HSE06, on the structure from r2SCAN+U, of the electrons alone, at long wavelengths predicts that Ca3V2O7 (calcium vanadium oxide) (Cmc2_1) has a double refraction of 0.044 and a refractive index n of 2.232.